crystal  system  functional  remark  shortest Fe-N distance (centre to ligand) [Å]  longest Fe-N distance (centre to ligand) [Å]  intrinsic atomic orbital charge on the central Fe [e]  Bader charge on the central Fe [e]
gaseous Fe(iPr-amd)2  iPr-amd: N,N'-diisopropylacetamidinato  PBE0-D3(BJ)  -  2.032  2.037  1.20  1.30
gaseous Fe(Me-amd)2  Me-amd: N,N'-dimethylacetamidinato  PBE0-D3(BJ)  a ground state's spin is unsure  2.034  2.037  1.21  1.31